Calculated properties

- C₅H₁₅Cl₂NPW in P1̄: r²SCAN+rVV10 bulk modulus B_0 12 GPa
- LaRhCu in Imma: DFT-r2SCAN electric field gradient (EFG) V_zz at lanthanum nuclei 4.57 ×10²¹ V/m², EFG asymmetry parameter η at the La site 0.46, modulus of the lanthanum nuclear quadrupole coupling e²Qq/h 22.8 MHz, frequency of the uppermost La NQR line 4.77 MHz, electric field gradient (EFG) V_zz at rhodium nuclei -12.5 ×10²¹ V/m², EFG asymmetry parameter η at the Rh site 0.90
- RhNi₃As₈ in P2/m: DFT-r2SCAN N(E_F) 0.25 per eV per atom
- Ca2Pd5Au12 in R-3m: DFT-r2SCAN average Bader volume per Ca atom 14.4 Å3, average Bader volume per Pd atom 16.5 Å3, average Bader volume per Au atom 20.4 Å3
- Ag₂K₃CsAs₂ in Pm: r²SCAN+rVV10 shifted to the HSE06 gap refractive index at 589 nm at 36° to the c axis 2.76, 589 nm refractive index along an indicatrix axis inclined at 51° to a 3.37, index of refraction along b at a wavelength of 589 nm 3.78
- Mo₄PuNa₄O₁₆ in I4₁/a: DFT-r2SCAN calculated minimum vertical gap between the valence and conduction bands 1.77 eV, calculated band-gap energy (incl. SOC) 1.64 eV
- AlRhTi in P6̄2m: DFT-r2SCAN N_3d(E_F) of Ti in states/(eV·Ti atom) 0.58, N_4d(E_F) of Rh in states/(eV·Rh atom) 0.16, N_3p(E_F) of Al in states/(eV·Al atom) 0.15
- MgK₃Br₅ in I4/mcm: r²SCAN+rVV10 in-plane electron effective mass m*_ab 0.37 m_e, effective mass of electrons along the crystallographic c axis 0.35 m_e
- SnAs₄Te₇ in P3̄m1: r²SCAN+rVV10 bulk/shear modulus ratio 1.47, longitudinal speed of sound 3.31 km s⁻¹, shear sound velocity 1.97 km s⁻¹, v_m 2.19 km s⁻¹, Debye temperature T_D 213 K, minimum lattice thermal conductivity 0.43 W/(m K)
- LaFe2AsN in Cmcm: DFT-r2SCAN net magnetic moment μ 0.00 μB/atom
- C₁₂H₁₀Cl₂N₂S₂ in P2₁/c: DFT-HSE06 calculated band gap 3.57 eV
- CrMnF₄ in P2₁/c: r²SCAN+U shifted to the HSE06 gap photon energy hν at the 1 per micron onset of direct absorption 3.88 eV, calculated offset of the absorption onset above the band gap 0.28 eV, photon energy hν at the 10 per micron onset of direct absorption 6.05 eV, α at 589 nm (direct transitions only) 0.00 per μm, maximum theoretical PV efficiency for a 0.5-micrometer-thick absorber (direct absorption only) 0.2 %
- Ho₃DyLi₄S₈ in R3̄m: r²SCAN shifted to the HSE06 gap n_o(589 nm) 2.48, refractive index at 589 nm for light polarized along c 2.36
- SnCo₂Sc₂ in Immm: DFT-r2SCAN N_3d(E_F) of Sc in states/(eV·Sc atom) 0.38, N_3d(E_F) of Co in states/(eV·Co atom) 0.46, N_5s(E_F) of Sn in states/(eV·Sn atom) 0.016, N_5p(E_F) of Sn in states/(eV·Sn atom) 0.28
- Rb2SnBr3Cl in Immm: r²SCAN+rVV10 m_h* along b 0.095 m_e, hole effective mass along the a axis 0.15 m_e
- Ga₄Au₂Zr₃ in C2/m: DFT-r2SCAN Ga 4p orbital occupancy per atom 2.4, occupied Ga 4p band center relative to the Fermi level -3.35 eV